DFT results

* ScVW (space group Imma): revPBE net magnetic moment μ 0.30 μB per atom
* WMoFeB2 (space group Cmmm): DFT (PBE) net magnetic moment μ 0.34 μB per atom
* 3R-AgCrO2: DFT (PBEsol) net magnetic moment μ 0.75 μB per atom
* FeNi5O6 (space group C2/m): DFT (PBE) (remark: not the ground state; doubtful) net magnetic moment μ 1.16 μB per atom
* IrCo2CuAl2 (space group P-4m2): DFT (PBEsol) net magnetic moment μ 0.55 μB per atom
* NbCoNiAl (space group P4mm): DFT (PBE) net magnetic moment μ 0.02 μB per atom
* B2 TiAu: TPSS (remark: doubtful) net magnetic moment μ 0.51 μB per atom
* La2MnCoPb2 (space group P-4m2): DFT-LDA net magnetic moment μ 0.60 μB per atom
* Nd2Li3Ag (space group R-3m), +3% uniaxial strain along [0001]: DFT (PBEsol) (remark: doubtful: the cells may be in different spin or electronic states, so their differences needn't come from the stated change) net magnetic moment μ 1.47 μB per atom
* MnP-type FeAs (space group Pnma), -1.2% (010) biaxial strain: WC net magnetic moment μ 0.00 μB per atom
* Mn3InN (space group Pm-3m): DFT (PBEsol) net magnetic moment μ 0.64 μB per atom [observed: saturation moment per atom = 0.618 μB (perovskite, ferromagnetic, per Mn atom)]
* Hf2TiCrN4 (space group P2/m), +3% (100) biaxial strain: r2SCAN+rVV10 net magnetic moment μ 0.27 μB per atom
* VAu4Zn9 (space group C2/m): DFT (PBE) net magnetic moment μ 0.11 μB per atom
* CoNiCu (space group Imm2), -1.5% (100) biaxial strain: DFT (PBEsol) net magnetic moment μ 0.74 μB per atom
* MnVBi2Br2 (space group Pm): MS2 (remark: not the ground state) net magnetic moment μ 1.18 μB per atom
* MgVFeO4 (space group Cmcm): PBE+U net magnetic moment μ 0.00 μB per atom
* WTi2VO8 (space group C222), uniaxially strained by +1.2% along [010]: SCAN net magnetic moment μ 0.24 μB per atom
* CoAgAl (space group P3m1): DFT (PBE) net magnetic moment μ 0.33 μB per atom
* Mn3Fe3Sn2 (space group P-6m2): DFT (PBE) net magnetic moment μ 1.39 μB per atom
* barium monoferrite (BaFe2S4), uniaxially strained by +2% along [100]: DFT (PBE) net magnetic moment μ 0.00 μB per atom
* Mo3CrN4 (space group C2/m): HSEsol net magnetic moment μ 0.00 μB per atom
* VFe (space group Pm-3m): DFT-LDA net magnetic moment μ 0.35 μB per atom [observed: saturation moment per atom = 0.49 μB (CuZn type, 0 K, ordered state)]
* Mn3GaN (space group P4/mmm): DFT (PBEsol) (remark: not the ground state) net magnetic moment μ 0.00 μB per atom
* LiFeSiO4 (space group Pnma): DFT (r2SCAN) net magnetic moment μ 0.00 μB per atom